Simulation summary

## Sb2Se in P-3m1
r2SCAN+D3(BJ)-ATM+SOC results
calculated electronic gap between occupied and empty levels: 0.000 eV

## In6N2P3As in P3m1, No. 156, oxygen-on-nitrogen substitution (site 2 of 2), sublattice concentration 1/8
DFT-PBEsol results
calculated electronic gap between occupied and empty levels: 0.000 eV

## ordered ZnCl1.5Br0.5 in Pmm2, No. 25, antimony-on-zinc substitution (next to 2 Br and 2 Cl), sublattice concentration 1/8
rVV10 results
calculated electronic gap between occupied and empty levels: 0.704 eV

## BaSrMg2Bi4 in I4mm, No. 107, antimony-on-bismuth substitution (site 2 of 3), sublattice concentration 1/20
vdW-DF results
calculated electronic gap between occupied and empty levels: 0.000 eV

## ScMoO4F in C2/m, neutral F interstitial, 28-atom cell
hybrid DFT (HSE06) results
remark: doubtful
calculated electronic gap between occupied and empty levels: 0.129 eV

## LaAsS in Pnma, No. 62, tellurium-on-sulfur substitution, sublattice concentration 1/8
HISS results
calculated electronic gap between occupied and empty levels: 0.095 eV

## As14Au2Te19 in P1, middle pair
hybrid DFT (HSE06) results
calculated electronic gap between occupied and empty levels: 0.000 eV

## Ga7P3As3Sb in R3m, No. 160, tin-on-gallium substitution (site 5 of 7), sublattice concentration 1/21
BEEF-vdW results
calculated electronic gap between occupied and empty levels: 0.000 eV

## ordered Sn0.5Ge0.5O in P4/nmm, No. 129, neutral tin interstitial, 32 atoms/cell
EV93 results
calculated electronic gap between occupied and empty levels: 0.000 eV

## GdH2O2Cl in P21/m, No. 11, neutral hydrogen vacancy (site 2 of 2), 24 atoms/cell
DD-r2SCANH results
calculated electronic gap between occupied and empty levels: 3.935 eV
net μ_spin per cell: 29 μB
highest spin moment of any atom: 6.968 μB

## In2NP in P3m1, No. 156
N12 results
calculated electronic gap between occupied and empty levels: 0.000 eV

## In3P2As in Pm, No. 6, neutral indium interstitial, 24 atoms/cell
DFT-PBEsol results
calculated electronic gap between occupied and empty levels: 0.000 eV